| Compound | Symmetry | Case | Theory | Remark | Result |
|---|---|---|---|---|---|
| O-site vacancy in amorphous quaternary In–Ga–Zn–O, In:Ga:Zn = 5:1:6 | - | 162-atom sample no. 1, Fermi level at the conduction band minimum, against ½O2 | HISS | a learned potential made the glass; not checked against measurements; the highest saddle's energy is only estimated | lowest formation energy plus long-range migration barrier (charge +2) 3.59 eV |
| gaseous Ni(O)H | - | name: hydridooxonickel | B2GP-PLYP-D3(BJ)//ωB97X-D3(BJ) | not checked against measurements | anion vertical detachment energy 2.99 eV |
| reaction CH3OH* + O* → CH3O* + OH* on Ru(0001) precovered with 11.8 O per nm² | - | 1.02 nm² cell | rev-vdW-DF2 | not checked against measurements | reaction energy (each species adsorbed separately) 0.01 eV |
| dissociation of Ta(NH2)Br5* into Ta(NH)Br5* and H* on N-terminated ε-TaN(10-11) | - | - | harmonic transition-state theory on rev-vdW-DF2 | this method missed its lab check on barriers; a lower path, on which other bonds change too, may exist; the barrier may be far too high, as the path may not begin at the reactant's lowest pose | log10 of the forward rate constant in s⁻¹ (200 °C) 5.3; log10 of the forward rate constant in s⁻¹ (300 °C) 6.4; log10 of the forward rate constant in s⁻¹ (400 °C) 7.2; log10 of the backward rate constant in s⁻¹ (300 °C, per site at unit coverages) -6.8 |
| amorphous InGaZnO4 with a low mass density of 5.24 g cm⁻³ | - | O atom (neighbours Zn at 1.92 Å (which has 4 O), In at 2.07 Å (5 O), In at 2.13 Å (4 O); 2.62 Å from the defect) at an O vacancy holding two H (charge +1; as one H on metal and a hydroxyl; the missing O was bonded to 1 In, 1 Ga and 1 Zn; nearest metals Ga at 1.7 Å, Zn at 2.0 Å, Zn at 2.9 Å, In at 3.0 Å and In at 3.6 Å) | DFT-r2SCAN | not checked against measurements; a learned potential made the glass | isotropic ¹⁷O hyperfine coupling -100 MHz; principal ¹⁷O hyperfine value (smallest in size) -88.0 MHz; principal ¹⁷O hyperfine value (middle in size) -88.0 MHz; principal ¹⁷O hyperfine value (largest in size) -123 MHz |
| gas-phase dissociative ionization e⁻ + GeMe3(OH) → GeMe3⁺ + OH + 2 e⁻ | - | - | B2GP-PLYP-D3(BJ)//ωB97X-D3(BJ) | not checked against measurements | thermochemical threshold energy at 0 K 10.82 eV |
| wurtzite Ga0.75Sc0.25N with 16.7% In on the cation sublattice | - | stress-free, one quasi-random Ga28Sc12In8N48 cell | DFT-PBEsol | not checked against measurements | electromechanical coupling kt² 6.8 % |
| neutral Al atom interacting with a neutral W atom in vacuum | - | lowest electronic state found, spin-unrestricted | scalar-relativistic r²SCAN | - | expectation value of S² (1.2 Å apart) 3.77; expectation value of S² (1.3 Å apart) 3.77; expectation value of S² (1.4 Å apart) 3.77; expectation value of S² (1.5 Å apart) 3.77; expectation value of S² (1.6 Å apart) 3.78; expectation value of S² (1.8 Å apart) 3.80 |
| N1 Zr1 | Fm-3m | γ-line for a rigid shift of 1/2[1-10] on the (110) plane, under 3% compressive strain along the plane's normal, counting the work against that constant stress | DFT-r2SCAN | - | slip vector length 3.243 Å |
| gas-phase dissociative electron attachment e⁻ + AlF3(NHMe2) → AlF2(NHMe2)⁻ (as loosely held pieces) + F | - | - | ωB97M-V//ωB97X-D3(BJ) | not checked against measurements | thermochemical threshold energy at 0 K 6.11 eV |
| monoclinic ZrO2 | P2_1/c | iron at the zirconium position, charge 0, spin 2, about C1 symmetry, nucleus: O with 1 Fe at 2.02 Å and 3 Zr at 2.19 to 2.54 Å, 2.02 Å from the atom with the most spin | DD-PBE0 on HSE06 geometries | the ground state is unsure | isotropic ¹⁷O hyperfine coupling a -4.73 MHz; axial ¹⁷O hyperfine coupling b (A∥ = a + 2b) 1.71 MHz; quadrupole coupling eQVzz/h of ¹⁷O -4.24 MHz; net spin on the atom (in its Voronoi cell) 0.017 electrons |
| Cl substituting for Si at the coincidence interface of B20 CoSi(001) with Ta-terminated WC-type TaN(0001) | - | substituting for Si 1.3 Å from the interface plane, one solute atom per 1.54 nm², matched at 8:21 surface cells, rotated by 0°, TaN strained by -0.5% and -1.5% | DFT-r2SCAN | not checked against measurements; an idealized interface, with no sites tried inside the TaN; the host has moments that may be an artifact; the interface was relaxed in a higher electronic state | segregation energy from a substitutional site in bulk CoSi (negative if bound) -1.91 eV |
| In | I4/mmm | body-centred tetragonal structure, in tension along [100], other stresses relaxed | DFT-r2SCAN | in r2SCAN the structure is unstable, or nearly so, even before it's strained | shortest In-In distance (among the unstrained crystal's neighbours, at the highest stress) 3.26 Å; longest In-In distance (among the unstrained crystal's neighbours, at the highest stress) 3.37 Å |
| β-Si3N4(0001) with 6.0 NH2 and 6.0 NH per nm² | - | etch step (*N)2SiF2 + HCOOH(g) → (*N)SiF2(OCHO) + *NH (HCOOH breaking the Si-N back bond; once the site has reacted with 1 HF; the site also has a dative bond to *NH2), 1.50 nm² cell | RPBE//r²SCAN+rVV10 | r2SCAN+rVV10 missed its lab check on barriers | activation barrier (from the adsorbed state) 4.29 eV; transition-state energy (relative to the separated reactants) 4.07 eV |
| layered hexagonal (held flat) AlN with Ca on 25% of the cation sites and Si on 25% of the cation sites | - | stress-free, one quasi-random Al24Ca12Si12N48 cell | DFT-PBEsol | not checked against measurements | lattice constant a 3.428 Å; lattice constant c 4.378 Å |
| Hf0.5Zr0.5O2:Co (6.25 cat%) in the monoclinic P21/c phase with compensating V_O on 3.12% of sites | - | stress-free, one quasi-random Hf15Zr15Co2O62 cell | DFT-r2SCAN | - | mean static permittivity (at fixed strain) 18.3; lowest principal static permittivity (at fixed strain) 15.5; middle principal static permittivity (at fixed strain) 19.3; highest principal static permittivity (at fixed strain) 20.2 |
| gas-phase dissociative electron attachment e⁻ + SnMe3(vinyl) → SnMe3 + C2H3⁻ | - | - | B2GP-PLYP-D3(BJ)//ωB97X-D3(BJ) | not checked against measurements | thermochemical threshold energy at 0 K 2.72 eV |
| bare W(110) slab | - | tetraisopropoxohafnium adsorbed on a full inhibitor layer of acetic acid (bound by AcOH → C2H3O2* + ½ H2; 7.4 per nm²), 1.48 nm² cell, gas at 10 Pa | transition-state theory on rev-vdW-DF2//r²SCAN+rVV10 | not checked against measurements; with estimated vibrations | log10 of the equilibrium fractional coverage by the intact molecule, ignoring reactions (250 °C) -9.7 |
| Al3 V1 | I4/mmm | vanadium vacancy, D022 structure | PBEsol + transition-state theory with r²SCAN vibrations | the same calculation in r2SCAN missed its lab check on diffusion in compounds; uses lower magnetic states in which it wasn't relaxed | log10 of the defect's own diffusion coefficient in cm²/s at 300 °C (in the basal plane) -32.3 |
| C-type Y2O3 | - | zirconium at the yttrium position, in its lowest form at each charge | DFT-r2SCAN | the supercell may bias an open shell's anisotropy; not checked against measurements | slope of the formation energy with tensile biaxial strain in the (001) plane (charge 0) 44 meV/%; slope of the formation energy with tensile strain under uniaxial stress along [110] (charge 0, minimum over orientations) 6 meV/%; slope of the formation energy with tensile strain under uniaxial stress along [110] (charge 0, maximum over orientations) 29 meV/% |
| gas-phase reaction SbBr3 + NH3 → SbBr2(NH2) + HBr | - | - | CCSD(T)//ωB97M-V | not checked against measurements; the saddle lies below the separated products; the barrier from the reactants' complex may be much higher | activation enthalpy at 298 K (one step, from separated reactants) 51.9 kJ/mol |
| p(2×2)-O/Ir(111) (0.25 ML, fcc hollow) | - | surface O atom (bonded to Ir, and to Si of the adsorbate; 0.8 Å above the adsorbate-free surface's top heavy atom) beside reacted SiCl4 (split into Cl3Si (on Ir and O) and Cl (on Ir)), coverage 0.98 per nm² | r²SCAN on r²SCAN+rVV10 geometries | other products may be lower | Bader charge of O (ground state) -1.35 e; Bader charge of O (with the core hole, counting its charge) -0.84 e |
| amorphous In-Ga-Zn oxide (In:Ga:Zn = 1:2:1) | - | O atom (bonded to 1 In and 2 Ga; 2.90 Å from the defect) at interstitial H (charge +1; as a hydroxyl; nearest metals Ga at 2.3 Å, Zn at 2.4 Å, Ga at 2.5 Å, Zn at 2.7 Å and Ga at 2.9 Å) | HSE06 on r²SCAN geometries | such values missed their lab check; a learned potential made the glass | quadrupole coupling C_Q of ¹⁷O 4.76 MHz |
| a-SiO2 (4.1 OH/nm²) bearing O-MoO2Br* from O-H* + MoO2Br2 → O-MoO2Br* + HBr | - | H2 adsorbed, 1.45 nm² cell, gas at 10 Pa | transition-state theory on ωB97M-V//r²SCAN+rVV10 | not checked against measurements; one patch of a glass that a learned potential made; the slab has a lower form | log10 of the equilibrium fractional coverage by the intact molecule, ignoring reactions (250 °C) -7.4 |